Computed values

| Crystal | System | Method | Remark | Transition level above valence band of diamond (+1/0) [eV] |
|---|---|---|---|---|
| C dangling bond (backed by three C) near the SiO$_{2}$/diamond(111) interface | 0.9 Å into the diamond from interface 2 | r²SCAN | one site in one model; one charge is only metastable; the same calculation in HSE06 failed its lab check on Si and SiC | -0.41 |